Calculated properties

compound	symmetry	system	theory	remark	surface energy [J m⁻²]
monoclinic LiCr(TeO3)2	P21	(0 0 1) surface plane	r2SCAN+U	-	0.8
tetragonal CsBa2SiO4F	I4/mcm	(1 0 1) surface plane	r2SCAN	-	0.6
monoclinic La3YIn4Bi4Sb4	Pm	(1 0 -4) surface plane	r2SCAN+rVV10	-	0.8
triclinic Y4CoSc3W4O24	P1	(0 1 0) surface plane	r2SCAN+rVV10	-	1.2
orthorhombic IrBeB3	Pmn21	(1 0 0) surface plane	PBEsol	-	2.5
hexagonal ReSi	P-6m2	(10-11) surface plane	r2SCAN	-	2.6
monoclinic Ba2SrAl6Si2O16	C2	(1 0 0) surface plane	r2SCAN	-	1.2
monoclinic BiGeO4	P2/c	(2 2 1) surface plane	r2SCAN+rVV10	-	0.8
CuAu-ordered CuAlS2	-	(0 0 1) surface plane	r2SCAN	-	0.5
cubic Nb6RhAl	Pm-3	(3 1 2) surface plane	r2SCAN	-	2.5
monoclinic Na2AlNbO5	Cc	(1 0 1) surface plane	r2SCAN	-	1.2
monoclinic CdZnAs4	P21/c	(1 0 0) surface plane	r2SCAN	-	0.4
PdZn5	P-62m	(10-10) surface	r2SCAN	-	1.0
monoclinic NaCuMgSiS4	Pc	(2 3 0) surface plane	r2SCAN	perhaps lowered by a distortion	0.4
triclinic NaAlSi6O(CN2)4N6	P1	(1 0 -1) surface plane	r2SCAN	-	1.2
trigonal GaGeP	P3m1	(11-20) surface plane	r2SCAN	-	1.0
tetragonal Ag5In12Sn	I422	(1 0 3) surface plane	r2SCAN	-	0.5
trigonal Cs2TlIBr2	P-3m1	(0001) surface plane	r2SCAN	-	0.1
HgGaAlSiAs4	Pc	(110) surface	r2SCAN	-	0.5
rhombohedral Ti2BS	R-3m	(10-17) surface plane	PBEsol	-	1.6
rhombohedral Ca2Pd3Zn	R-3m	(01-15) surface plane	r2SCAN	-	1.1
Cs4Te3S3	P1	(001) surface	r2SCAN+rVV10	-	0.2
tetragonal La3Lu5Pd4	P4/mmm	(0 0 1) surface plane	r2SCAN	-	0.8
ZrRu2	P63/mmc	(10-12) surface	r2SCAN	-	2.5